MgCuO2(001) surface (I41/amd), 6.8 Å film
functional: DFT (LDA)
density of states within about 0.2 eV of the Fermi energy: 0.365 states/eV per atom

ZrNiSi2(010) surface (Pmn21), 11.3 Å film
functional: revPBE
density of states within about 0.2 eV of the Fermi energy: 0.496 states/eV per atom

ordered NbAs0.5P0.5 (Imm2)
functional: DFT-r2SCAN
remark: doubtful
density of states within about 0.2 eV of the Fermi energy: 0.162 states/eV per atom

NbMo(010) surface (Cmmm), 6.9 Å film
functional: DFT-PBE
density of states within about 0.2 eV of the Fermi energy: 1.052 states/eV per atom

ordered Ta0.5Nb0.5C (P-6m2)
functional: DFT-PBE
density of states within about 0.2 eV of the Fermi energy: 0.841 states/eV per atom
mean Fermi velocity ⟨v_F⟩: 3.289 10⁵ m/s
modulus of rigidity (Hill average): 118.5 GPa
Young's modulus (Voigt–Reuss–Hill average): 311.8 GPa
C11: 481.8 GPa
C12: 175.1 GPa

L12 Mg3Sn(111) surface, 12.8 Å film
functional: DFT (LDA)
remark: doubtful
density of states within about 0.2 eV of the Fermi energy: 0.358 states/eV per atom

WC-type NbN (P-6m2), (11-20) surface, 14.6 Å film
functional: DFT (LDA)
density of states within about 0.2 eV of the Fermi energy: 0.353 states/eV per atom

CrSn2 (P6222)
functional: DFT-PBE
density of states within about 0.2 eV of the Fermi energy: 0.658 states/eV per atom
spin polarisation near the Fermi level: 1.86 %
largest single-site spin moment (m_max): 2.824 μ_B

Hf2CN(11-20) surface (R-3m), 8.1 Å film
functional: DFT-PBEsol
density of states within about 0.2 eV of the Fermi energy: 0.344 states/eV per atom

TiNbGe2Si2(100) surface (C2), 4.3 Å film
functional: DFT-PBEsol
density of states within about 0.2 eV of the Fermi energy: 0.505 states/eV per atom

RhCo (R-3m), (11-20) surface, 7.8 Å film
functional: optB86b-vdW
density of states within about 0.2 eV of the Fermi energy: 1.560 states/eV per atom
spin polarisation near the Fermi level: -18.88 %
largest single-site spin moment (m_max): 1.872 μ_B

L11 NiCu (R-3m)
functional: DFT (LDA)
remark: doubtful
density of states within about 0.2 eV of the Fermi energy: 0.834 states/eV per atom

3C-metallic silver(111) surface, 7.0 Å film
functional: r2SCAN+SOC
density of states within about 0.2 eV of the Fermi energy: 0.286 states/eV per atom

SrGaAl(11-20) surface (P-6m2), 6.6 Å film
functional: DFT (LDA)
density of states within about 0.2 eV of the Fermi energy: 1.044 states/eV per atom

NbWGe2Si2, (100)-cut slab, about 12 Å thick (on the ordered crystal's own axes), with Pt for the outermost Ge
functional: DFT-PBEsol
density of states within about 0.2 eV of the Fermi energy: 0.492 states/eV per atom

Pt2CdSn(11-20) surface (P-6m2), 6.2 Å film
functional: DFT-PBE
remark: doubtful
density of states within about 0.2 eV of the Fermi energy: 0.412 states/eV per atom